First-principles data

At the r2SCAN meta-GGA level, TaTiW2Si4C8 [Cm, no. 8] shows an atomic volume of 11.8 A^3/atom.

At the SevenNet-0+D3(BJ) (machine-learned potential) level, ordered AlTa0.5Nb0.5O4 [Cm, no. 8] (-1% biaxial strain in the (100) plane) shows an atomic volume of 11.8 A^3/atom.

According to PET-MAD-S 1.6 (machine-learned potential), Sc2TaC2 [C2/c, no. 15] (-2% biaxial strain in the (001) plane) has an atomic volume of 14.2 A^3/atom.

According to DFT (PBEsol), ordered Mg0.4Zn0.6Se0.2S0.2Te0.6 [C222_1, no. 20] has an atomic volume of 26.7 A^3/atom.

At the r2SCAN meta-GGA level, V4Pd4AgAu3 [C2] (-0.5% biaxial strain in the (001) plane) (remark: doubtful) shows an atomic volume of 15.3 A^3/atom.

According to SevenNet-l3i5 (machine-learned potential), Ag2CuPO4 [P1, no. 1] has an atomic volume of 13.4 A^3/atom.

According to PET-OMat-S (machine-learned potential), ScAl5B2N8 [P3m1] has an atomic volume of 10.0 A^3/atom.

At the r2SCAN meta-GGA level, cadmium tin diarsenide [Fdd2, no. 43] shows an atomic volume of 28.4 A^3/atom.

At the DFT (PBEsol) level, Fe5RuPd4 [Cmmm, no. 65] (-2% biaxial strain in the (100) plane) shows an atomic volume of 12.7 A^3/atom.

According to DFT (PBEsol), Cu2ZnTiS2Se2 [Aem2, no. 39] has an atomic volume of 19.9 A^3/atom.

According to PBEsol+D3(BJ), ordered Hg0.5Zn0.5Se0.25Te0.75 [P-4m2, no. 115] has an atomic volume of 28.5 A^3/atom.

According to HISS+SOC, ordered Zr1.5Ti0.5CGa [P3m1, no. 156] has an atomic volume of 15.9 A^3/atom.

At the AM05 level, LaPtAu2 [C2/c, no. 15] (at 1.5 GPa) shows an atomic volume of 20.8 A^3/atom.

At the DFT-LDA level, Mg2Pt2ZnIn [P-4m2, no. 115] (at 4 GPa) shows an atomic volume of 18.4 A^3/atom.

At the DFT (PBEsol) level, Sb5AlN3As3 [P3m1] shows an atomic volume of 19.7 A^3/atom.

At the DFT-LDA level, ordered Ga0.5Al0.5N [C2/m, no. 12] shows an atomic volume of 8.7 A^3/atom.